DFT results

HSE06 run on Ba2MgCd4Al3 [P-4m2] finished: calculated band gap = 0.00 eV
r2SCAN+rVV10 run on GePbMg2O4 [Pmm2] finished: volume = 16.3 Å³ per atom
PBEsol run on Ag2CuSn [Fm-3m] (remark: without LO-TO splitting) finished: highest zone-center phonon frequency = 147 cm⁻¹
PBEsol run on CsCN5O2 [Cc] finished: formation energy = -0.27 eV per atom